Calculated properties

formula  theory  remark  result
Zn(0001) on LiGaO2(100) (β-NaFeO2 structure)  r2SCAN+rVV10  this method failed a lab check: a work of adhesion's change between two substrates  work of interfacial separation per unit area 0.50 J/m²; work of adhesion Wad (at most 2γ_metal) 0.50 J/m²; wetting angle 104 °
cubic CaF2 (111)/SiO2 (110) (I-42d) stack  r2SCAN+rVV10  -  interface separation energy 0.66 J/m²; interfacial dipole -0.85 eV
SiO2 (100) (I-42d)/skutterudite IrAs3 (110) stack  r2SCAN+rVV10  -  interface separation energy 0.92 J/m²; interfacial dipole 0.61 eV
cubic MgAg (110)/monoclinic SrAl4O7 (001) stack  r2SCAN+rVV10  this method failed a lab check: work of separation  interface separation energy 1.14 J/m²
SiO2 (101) (I-42d)/trigonal CaMg2Sb2 (10-11) stack  r2SCAN+rVV10  -  interface separation energy 0.51 J/m²; interfacial dipole 0.80 eV
bcc Mo (110)/cuprite Cu2O (110) stack  r2SCAN+rVV10  this method failed a lab check: work of separation  interface separation energy 2.75 J/m²
Ir(001) on AlF3(10−10) (rhombohedral trifluoride structure)  r2SCAN+rVV10  this method failed a lab check: a work of adhesion's change between two substrates  work of interfacial separation per unit area 0.64 J/m²; work of adhesion Wad (at most 2γ_metal) 0.64 J/m²; wetting angle 145 °
Ag(001) on Si3N4(10−10) (α-silicon nitride structure)  r2SCAN+rVV10  this method failed its lab check  work of interfacial separation per unit area 1.09 J/m²; work of adhesion Wad (at most 2γ_metal) 1.09 J/m²; wetting angle 99 °
CuAu(101) on Si3N4(10−10) (α-silicon nitride structure)  r2SCAN+rVV10  this method failed its lab check  work of interfacial separation per unit area 1.30 J/m²; work of adhesion Wad (at most 2γ_metal) 1.30 J/m²; wetting angle 94 °
hexagonal Sm (0001)/SiO2 (100) (I-42d) stack  r2SCAN+rVV10  this method failed a lab check: work of separation  interface separation energy 2.02 J/m²
pyrite-type PdSb2 (111)/cubic Mg2Sn (111) stack  r2SCAN+rVV10  this method failed a lab check: work of separation  interface separation energy 1.17 J/m²
In (101) coating on TiO2 (100) (rutile structure)  r2SCAN+rVV10  this method failed a lab check: a work of adhesion's change between two substrates  work of interfacial separation per unit area 0.58 J/m²; work of adhesion Wad (at most 2γ_metal) 0.58 J/m²; wetting angle 83 °
Be (0001) coating on KBr (110) (rock salt type)  r2SCAN+rVV10  this method failed a lab check: a work of adhesion's change between two substrates  work of interfacial separation per unit area 0.27 J/m²
Sb (0001) coating on In2O3 (0001) (corundum structure)  r2SCAN+rVV10  this method failed a lab check: a work of adhesion's change between two substrates  work of interfacial separation per unit area 0.52 J/m²; work of adhesion Wad (at most 2γ_metal) 0.45 J/m²; wetting angle 0 °
α-Ta (110)/tetragonal NbAs (001) stack  r2SCAN+rVV10  the work of separation and contact potential missed their lab checks  interface separation energy 3.74 J/m²; contact potential difference 0.47 eV
I41md NbAs(001) on Fm-3m Co(100)  r2SCAN+rVV10  the work of separation and contact potential missed their lab checks  interface separation energy 3.28 J/m²; closest atomic contact across the interface 2.38 Å; contact potential difference 0.04 eV